Simulation summary

| Compound | System | Method | Remark | Thermodynamic threshold energy at 0 K [eV] |
|---|---|---|---|---|
| the gas-phase ion-pair formation e⁻ + MoO2Cl2(NMe3) → MoOCl2(NMe3)⁺ + O⁻ + e⁻ | - | PBE0-D3(BJ)//ωB97X-D3(BJ) | not checked against measurements | 11.00 |
| e + ClO₃ → O + ClO₂+ + 2e (dissociative ionization, gas phase) | - | r²SCAN-D4//ωB97X-D3(BJ) | not checked against measurements | 12.44 |
| electron-induced heterolytic dissociation FeH(CO) → FeH⁻ + CO⁺ in the gas phase | - | PBE0-D3(BJ)//ωB97X-D3(BJ) | not checked against measurements | 14.75 |
| H⁺ fragment ion production via e⁻ + H₃PO₃ → HOPHO₂ + H⁺ + 2e⁻ in the gas phase | parent molecule: phosphonic acid | r²SCAN-D4//ωB97X-D3(BJ) | not checked against measurements | 18.08 |
| the gas-phase dissociative electron attachment e⁻ + Ru(allyl)I → Ru(allyl) + I⁻ | - | r²SCAN-D4//ωB97X-D3(BJ) | not checked against measurements | 0.20 |
| gas-phase dissociative ionization e⁻ + W(vinyl)F5 → WF5 + C2H3⁺ + 2 e⁻ | - | r²SCAN-D4//ωB97X-D3(BJ) | not checked against measurements | 11.31 |
| ionizing collision of an electron with a free SeO molecule yielding Se + O⁺ + 2e | - | B2GP-PLYP-D3(BJ)//ωB97X-D3(BJ) | not checked against measurements | 17.99 |
| the gas-phase ion-pair formation e⁻ + SnH2Et → SnH2⁻ + C2H5⁺ + e⁻ | - | r²SCAN-D4//ωB97X-D3(BJ) | not checked against measurements | 8.44 |
| dissociative attachment process e + TaO₂F → F⁻ + TaO₂ in the gas phase | - | CCSD(T)//ωB97X-D3(BJ) | not checked against measurements | 2.61 |
| dissociative (e,2e) ionization of gas-phase InF₂(OH) to OH⁺ and neutral InF₂ | - | r²SCAN-D4//ωB97X-D3(BJ) | not checked against measurements | 16.23 |
| gas-phase dissociative ionization e⁻ + AlH2(hmds) → AlH(hmds) + H⁺ + 2 e⁻ | hmds: bis(trimethylsilyl)amido | ωB97M-V//ωB97X-D3(BJ) | not checked against measurements | 17.12 |
| the gas-phase dissociative ionization e⁻ + Ir(iPr-amd)(CO)2 → Ir(iPr-amd)(CO)⁺ + CO + 2 e⁻ | iPr-amd: N,N'-diisopropylacetamidinato | B2GP-PLYP-D3(BJ)//ωB97X-D3(BJ) | not checked against measurements | 9.70 |
| the gas-phase ion-pair formation e⁻ + BF3(NH3) → BF2(NH3)⁺ + F⁻ + e⁻ | - | B2GP-PLYP-D3(BJ)//ωB97X-D3(BJ) | not checked against measurements; a structure keeps a stray imaginary mode | 9.29 |
| gas-phase dissociative electron attachment e⁻ + SbH2(NEtMe) → SbH2 + NEtMe⁻ | - | B2GP-PLYP-D3(BJ)//ωB97X-D3(BJ) | not checked against measurements | 1.46 |
| gas-phase dissociative ionization e⁻ + Sc(SiMe3)Cl2 → Sc(SiMe3)Cl + Cl⁺ + 2 e⁻ | - | B2GP-PLYP-D3(BJ)//ωB97X-D3(BJ) | not checked against measurements | 18.21 |
| gas-phase dissociative electron attachment e⁻ + InH2Ph → InHPh⁻ + H | - | r²SCAN-D4//ωB97X-D3(BJ) | not checked against measurements | 1.42 |